When the reaction N-H* + SiMe2Cl2 → N-SiMe2Cl* + HCl (first ligand exchange) on β-Si3N4(0001) slab with 6.0 NH2 and 6.0 NH surface sites per nm² (slab area 1.50 nm² per cell) is calculated with RPBE//r²SCAN+rVV10 (remark: not checked against measurements), the adsorption energy before reaction (negative if bound) is 0.18 eV.

We ran r²SCAN + one-dimensional multiphonon theory with HSE06 coupling on In on Hf's site next to Lu on Hf's site in monoclinic HfO2 [P21/c] (net spin 0 μB at charge 0 and 1 μB at charge -1) (remark: one charge is never the lowest (negative U); one vibration describes it poorly; the host also self-traps holes; from an extrapolated curve; other routes probably dominate; such values missed their lab check badly, and real capture can be far faster) and found that its direct multiphonon capture cross-section at 300 K (hole capture at charge -1) is 3.1e-22 cm².

We ran r2SCAN meta-GGA on P diffusion in bulk hcp Ru (remark: this method missed its lab check) and found that its migration barrier of the pair of substitutional P and a vacancy on Ru sites is 1.32 eV and its migration barrier of the P interstitial or interstitialcy is 1.02 eV.

When the recoil ejection of SiHCl2 from the surface of Si(110), with one H on each top Si atom, then modified (added HCl: 4.8 per nm²) (kick along the outward normal to the group SiHCl2 as a whole, which has 1 Si-Si bond to the surface and whose Si lies 1.91 Å below the highest atom, 1.25 nm² cell at 0 K, one trajectory after a recoil of 4.862 eV) is calculated with r²SCAN molecular dynamics (remark: may be off, as the trajectory didn't conserve energy well), the rise of the SiHCl2 (at 18.39 fs) is 0.550 Å, the rise of the SiHCl2 (at 35.99 fs) is 1.03 Å, the rise of the SiHCl2 (at 55.79 fs) is 1.50 Å, the rise of the SiHCl2 (at 82.19 fs) is 2.02 Å, the rise of the SiHCl2 (at 117.39 fs) is 2.51 Å and the rise of the SiHCl2 (at 299.99 fs) is 3.00 Å.

We ran r²SCAN+rVV10 + harmonic transition-state theory on rescaled r²SCAN geometries and vibrations on carbon hopping between interstitial positions in hafnium [P6_3/mmc] (fastest diffusion direction, nearly isotropic, p(CH4) = p(H2) = 1 bar, assuming a dilute solution and no compound formation) (remark: the same calculation in r2SCAN missed its lab check on diffusivities; beyond the dilute limit, so only a formal value) and found that its log10 of the permeability in atoms/(m s) (100 °C) is 6.9, its log10 of the permeability in atoms/(m s) (400 °C) is 16.4 and its log10 of the permeability in atoms/(m s) (800 °C) is 21.1.

When the aqueous cleavage of the Ge-Si bond of GeH2(OH)-SiH3 (a cluster model of SiGe) by HF2⁻ with NH4⁺ (3 further explicit waters, etchant at 1 mol/L, its parts already together, direct path with no adduct) is calculated with ωB97M-V/SMD//B3LYP-D4 (remark: this method missed its lab check), the Gibbs energy of the reactant complex relative to the separated reactants (25 °C) is 22.8 kJ/mol, the Gibbs energy of the transition state relative to the separated reactants (Ge-F forms, Ge-Si breaks and H transfer, 25 °C) is 150.4 kJ/mol and the Gibbs energy of the product complex relative to the separated reactants (25 °C) is -18.6 kJ/mol.

When a calcium atom occupying a silicon lattice site (CaSi) in 4H-silicon carbide (4H polytype, charge 0, spin 1, on the quasi-cubic site of Si, about Cs symmetry, nucleus: C with 3 Si at 1.81 to 1.82 Å and 1 Ca at 2.23 Å, 3.72 Å from the atom with the most spin) is calculated with r²SCAN on HSE06 geometries, the net spin on the atom (in its Voronoi cell) is 0.180 electrons.

We ran r2SCAN meta-GGA on interstitial Mo in amorphous TeO2 (charge state +5, averaged over the lowest-energy site in each cell) (remark: this method missed its lab check; a learned potential made the glass) and found that its distance from Mo to its nearest atom is 1.73 Å.

We ran DFT-LDA on a bilayer of BiTeI (Te-Bi-I from the bottom) sliding from AbC AbC to AbC BcA stacking (registry given bottom first, anions in caps) (remark: not checked against measurements) and found that its lattice constant (fixed at the lone layer's) is 4.281 Å, its change in the electrostatic potential step (vacuum above minus below) is 33.3 mV, its switchable 2D polarization (half the magnitude of the change in the vertical dipole per area) is 0.147 pC/m, its sliding barrier (out of AbC AbC stacking) is 33.51 meV per unit cell, its sliding barrier per area (out of AbC AbC stacking) is 2.111 meV/Å² and its sliding barrier (out of AbC BcA stacking) is 15.65 meV per unit cell.

When Y on La's site next to a vacancy of O in hexagonal La2O3 [P-3m1] (charge -2, on the O site with 6 La at 2.73 Å) is calculated with r2SCAN meta-GGA (remark: such values missed their lab check), the initial-state O 1s binding-energy shift from the perfect crystal (one atom 4.2 Å from the defect's centre) is -0.16 eV and the initial-state O 1s binding-energy shift from the perfect crystal (one atom 4.3 Å from the defect's centre) is -0.17 eV.

We ran r²SCAN on HSE06 geometries on the chlorine-lanthanum pair (ClO–LaZr) in baddeleyite (zirconium dioxide) (charge +1, spin 1/2, on the O site with 3 Zr at a mean 2.09 Å, about C1 symmetry, nucleus: Zr with 6 O at 2.04 to 2.23 Å and 1 Cl at 2.60 Å, 4.94 Å from the atom with the most spin) (remark: this charge is never the stable one; the isotropic part is numerically unsure by about 3 MHz; the isotropic part lacks core polarization; in a test radical the isotropic part was over 25% off the all-electron value) and found that its isotropic ⁹¹Zr hyperfine coupling a is -8.44 MHz.

When an O atom (neighbours In at 2.06 Å (which has 4 O), In at 2.18 Å (5 O), In at 2.20 Å (6 O); 3.26 Å from the defect) at an O vacancy holding one H (charge 0; as H on metal; the missing O was bonded to 2 In and 2 Ga; nearest metals Ga at 2.0 Å, Ga at 2.0 Å, In at 2.5 Å, In at 2.5 Å and In at 3.5 Å) in amorphous In-Ga-Zn oxide (In:Ga:Zn = 2:3:1) is calculated with r2SCAN meta-GGA (remark: not checked against measurements; a learned potential made the glass; this form is never the stable one in HSE06), the isotropic ¹⁷O hyperfine coupling is -46.3 MHz, the principal ¹⁷O hyperfine value (smallest in size) is -36.8 MHz, the principal ¹⁷O hyperfine value (middle in size) is -37.2 MHz and the principal ¹⁷O hyperfine value (largest in size) is -65.0 MHz.

When a Ga atom (bonded to 4 O at 1.83 to 1.91 Å) (the 3rd highest in coupling of 3 such) in amorphous In-Ga-Zn-O (In:Ga:Zn = 1:4:1) (defect-free quenched configuration #8) is calculated with HSE06 on r²SCAN geometries (remark: such values missed their lab check; a learned potential made the glass), the quadrupole coupling C_Q of ⁷¹Ga is -20.7 MHz.

When the nitrogen-vacancy pair (NO–VO) in rocksalt magnesia (charge +2, spin 1/2, about C2 symmetry, nucleus: Mg with 5 O at 2.03 to 2.11 Å and 1 N at 2.19 Å, 2.19 Å from the atom with the most spin, mean of 2 alike) is calculated with HSE06 hybrid DFT (remark: the isotropic part lacks core polarization), the isotropic ²⁵Mg hyperfine coupling a is -4.26 MHz and the axial ²⁵Mg hyperfine coupling b (A∥ = a + 2b) is -1.89 MHz.

We ran transition-state theory on HSE06-D3(BJ)//r²SCAN+rVV10 on the reaction AsH2C(CH3)3(g) + CH3* → AsHC(CH3)3* + CH4(g) (exchange with a surface group; the molecule's H atom bonds to the surface group's C atom, and the rest of the molecule stays on the surface) at a surface In atom on otherwise clean InP(111)A with the 2×2 reconstruction (H on an adjacent P, 1.80 nm² surface cell) (remark: not checked against measurements) and found that its log10 of the rate constant of crossing the barrier in s⁻¹ (from the adsorbed state, 400 °C) is 5.5, its log10 of the rate constant of crossing the barrier in s⁻¹ (from the adsorbed state, 550 °C) is 6.7 and its log10 of the rate constant of crossing the barrier in s⁻¹ (from the adsorbed state, 700 °C) is 7.6.

When isolated Ag_ad on H:Ge(100)-(2×1) (one Ge–H bond per dimer atom) is calculated with rev-vdW-DF2 (remark: the same calculation in r2SCAN+rVV10 missed its lab check on barriers; a lower route may have been missed; it lies within the top layers, so is no ordinary adatom; it has partly or wholly broken a bond of the surface), the hopping diffusion barrier in the second easiest direction is 0.674 eV.

When interstitial O next to a vacancy of Al in Al3Ni [Pnma] (vacancy on the 8d Al site) is calculated with LAK + defect scattering theory (remark: not checked against measurements; only metastable, as the same atoms are lower as a pair; another form has nearly the same energy), the residual resistivity in the dilute limit (averaged over directions) is 38.6 μΩ cm per at.%.

When an O atom (bonded to 2 Ga and 1 Zn; 4.00 Å from the defect) at an O vacancy holding two H (charge +2; as one H on metal and a hydroxyl; the missing O was bonded to 2 Ga and 1 Zn; nearest metals Ga at 1.8 Å, Zn at 2.2 Å, Ga at 2.9 Å, Zn at 3.1 Å and Ga at 3.2 Å) in amorphous ternary oxide containing gallium and zinc in a mole ratio of 1 to 1 is calculated with LAK on r²SCAN geometries (remark: such values missed their lab check; a learned potential made the glass), the quadrupole coupling C_Q of ¹⁷O is 4.36 MHz.

We ran HSE06 hybrid DFT on a manganese atom occupying an aluminum lattice site (MnAl) in Al3YN4 [Cm] (chemically ordered alloy, 2a site, 4 N neighbors, mean bond length 1.95 Å) (remark: this method missed its lab check on levels) and found that its zero phonon line (electron capture at charge 0) is 2.00 eV, its relaxation energy (electron capture at charge 0) is 0.84 eV, its mean phonon energy (electron capture at charge 0) is 80 meV, its lower bound on the Huang Rhys factor (electron capture at charge 0) is 10.5, its classical barrier to nonradiative capture (electron capture at charge 0) is 0.40 eV and its emission peak if radiative (electron capture at charge 0) is 1.16 eV.

We ran r²SCAN ΔSCF on r²SCAN+rVV10 geometries on a surface Cu atom (bonded to H and 9 Cu; level with the adsorbate-free surface's top heavy atom; one of 2 alike) beside the adsorbed product of the step AlHMe2 → AlMe2* + H* on bare Cu(111) (coverage 1.14 per nm²) (remark: its lab check passed, but had no case like this; the product may have lower forms) and found that its core-level Cu 2p3/2 binding energy (from the Fermi level, calibrated to one measured line) is 932.69 eV, its core-level Cu 2p3/2 binding-energy shift (relative to the substrate's own line) is -0.12 eV, its initial-state part of the Cu 2p3/2 shift (relative to the substrate's own line) is -0.19 eV and its final-state (screening) part of the Cu 2p3/2 shift (relative to the substrate's own line) is 0.07 eV.

When an O vacancy near the interface of monoclinic HfO2(001) on amorphous SiO2 (0.6 Å into the amorphous SiO2 from interface 2, total charge +1, reaction: H in the O vacancy → the vacancy + H on a nearby anion) is calculated with HSE06 hybrid DFT (remark: one path at one site in one model; not checked against measurements), the forward barrier is 2.57 eV.

When W at the coherent Ir(111)/Ru(0001) interface (area per solute 0.77 nm², surface cell ratio 1:1, relative rotation 0°, residual Ru strain 0.5% / 0.5%) is calculated with RPBE (remark: the same calculation in r2SCAN missed its lab check; an idealized interface, with no sites tried inside the Ru; the conductor would break within itself first), the Rice-Wang change in the work of separation per solute atom (negative if embrittling) (solute on the Ir fracture surface) is -0.47 eV.

When an O atom (bonded to 1 Ga and 3 Zn; 3.34 Å from the defect) at an O vacancy holding two H (charge 0; as two H on metals; the missing O was bonded to 4 Zn; nearest metals Zn at 1.6 Å, Zn at 1.8 Å, Zn at 2.3 Å, Zn at 2.6 Å and Zn at 3.4 Å) in amorphous ternary oxide containing gallium and zinc in a mole ratio of 1 to 2 is calculated with LAK on r²SCAN geometries (remark: such values missed their lab check; a learned potential made the glass), the quadrupole coupling C_Q of ¹⁷O is -2.75 MHz.

We ran HSE06 on r²SCAN geometries on an O atom (bonded to 1 Ga and 3 Zn; 2.15 Å from the defect) at an O vacancy (charge +2; the missing O was bonded to 2 Ga and 1 Zn; nearest metals Ga at 1.4 Å, Zn at 2.2 Å, Ga at 2.5 Å, Zn at 2.7 Å and Zn at 2.8 Å) in amorphous In-Ga-Zn-O (In:Ga:Zn = 2:1:3) (remark: such values missed their lab check; a learned potential made the glass; includes a lasting rearrangement of the glass) and found that its quadrupole coupling C_Q of ¹⁷O is 3.15 MHz.